PET-MAD-S 1.6 (machine-learned potential) run on LaPdAsF (space group P4/nmm) (remark: doubtful: it relaxed to a cell whose proportions differ from the given one's by over 8%) finished: bulk modulus B = 96 GPa
SevenNet-l3i5 (machine-learned potential) run on PtIrGe2 (space group Pmc21) finished: bulk modulus B = 149 GPa